formula  symmetry  system  functional  remark  VBM depth below vacuum [eV]
TlNa4I5(010) surface  Immm  6.6 Å thick film  MS-B86bl  -  5.76
ordered PtS0.75Se1.25  -  two-dimensional (2D) nanosheet  r2SCAN+D3(BJ)-ATM  doubtful  6.03
HgI2  -  two-dimensional (2D) nanosheet  HSE06  -  7.08
Mo2VCsO8(10-10) surface  P-3m1  4.9 Å thick film  HISS  -  6.57
Cs2Po5(001) surface  C2/m  5.3 Å thick film  HSE06  -  3.59
rhombohedral perovskite CeBaO3(11-20) surface  -  9.4 Å thick film  r2SCAN  -  5.17
Cu2CaGeS4(100) surface  I-42m  14.5 Å thick film  r2SCAN+rVV10  -  5.15
LaBrI2  -  S dopant on a Br site in a sheet, site fraction 1/8  SCAN+rVV10  -  6.58